Computed values

AlB2-type yttrium diboride | PBE+rVV10L | wavenumber of the lowest-lying optical phonon at the Brillouin zone centre (negative if imaginary) 350.7 cm^-1
trigonal ordered K₁.₅Na₀.₅TeO₄ (P-3m1) | DFT-PBEsol | mean atomic volume 17.5 Å^3/atom
rhombohedral BiIn₂SbTe₆ (R3m), +1% equibiaxial strain in (001) | PBE+D3(BJ) | mean atomic volume 31.6 Å^3/atom
trigonal ZrSi₃C₂Ge₂ (P3m1), under 15 GPa | DFT-PBEsol | density of states within about 0.2 eV of the Fermi energy 0.308 states/eV per atom
tetragonal K₂TaSbO₆ (P4/mmm), +2% uniaxial strain parallel to [110] | HSE06@PBE | calculated E_gap 2.26 eV
hexagonal NiAl₇ (P-6m2), +2.25% equibiaxial strain in (0001) | DFT-PBEsol | mean atomic volume 15.7 Å^3/atom
monoclinic TaTiV₂O₈ (Cm) | DFT-PBEsol | mean atomic volume 12.0 Å^3/atom
HfTaMoC3 (C2/c), +2% uniaxial strain along [010] | DFT-PBE | cell length a 5.486 Å | cell length b 9.713 Å | unit-cell edge length c 5.475 Å | density 11.89 g/cm³ | average nearest-neighbor distance 2.227 Å | shortest C–neighbor distance in the first coordination shell 2.217 Å
tungsten disulfide, sheet | DFT-PBE | mean in-plane stiffness (2D Young's modulus) 142.4 N/m
orthorhombic ordered ZnS₀.₅Se₀.₅ (Ima2) | PET-OMAD-S (machine-learned potential) | energy relative to the ordered R3m structure -1.295 meV atom⁻¹
rhombohedral Ga₂AlB₃N₆ (R3) | rev-vdW-DF2 | calculated minimum direct band gap 2.228 eV
tetragonal ZrMoN₂ (P4/mmm) | MACE-MPA-0 (machine-learned potential) (remark: without LO-TO splitting) | highest optical phonon frequency at Γ 419 cm^-1
LaSi2 (P4332) | rVV10 | density of states within about 0.4 eV of the Fermi energy 0.736 states/eV per atom
cubic TiGa₃N₄ (Pm-3m) | GFN1-xTB (tight binding) | shear modulus (VRH average) 76.02 GPa | Young's modulus (Voigt–Reuss–Hill average) 187.8 GPa | elastic modulus C11 225.3 GPa | elastic modulus C12 64.62 GPa | elastic modulus C44 73.26 GPa | VRH Poisson's ratio 0.235
SnZnSSe, sheet | SCAN (remark: doubtful) | ionization potential (IP) 4.97 eV
rhombohedral GaAsP₂S₆ (R3) | rVV10 | hole effective mass (harmonic mean over directions) 0.944 m_0
CaPb2PSb (P3m1) | DFT-PBEsol | mean atomic volume 29.7 Å^3/atom
NbW2Mo (Pm), -0.75% uniaxial strain along [100] | DFT-r2SCAN | mean atomic volume 16.3 Å^3/atom
trigonal SnReSe₄ (P3m1), under 0.5 GPa | rev-vdW-DF2 | mean atomic volume 23.2 Å^3/atom
tetragonal NaCuSe (P4/nmm), biaxially strained by +2.4% in the (110) plane, cell otherwise fixed | PET-MAD-S 1.6+D3(BJ) (machine-learned potential) | wavenumber of the lowest-lying optical phonon at the Brillouin zone centre (negative if imaginary) 60.34 cm^-1
hexagonal TaReSe₄ (P-6m2), under 0.5 GPa | rSCAN | density of states within about 0.2 eV of the Fermi energy 0.720 states/eV per atom
monoclinic ordered PtSi₀.₂₅Ge₀.₇₅ (Pm) | DFT-PBE | mean atomic volume 18.4 Å^3/atom
monoclinic Sc₈P₃I₃ (C2/m), -0.5% uniaxial strain parallel to [001] | SevenNet-0 (machine-learned potential) | mean atomic volume 24.1 Å^3/atom
cotunnite-type strontium hydride | DFT-r2SCAN | calculated minimum direct band gap 4.341 eV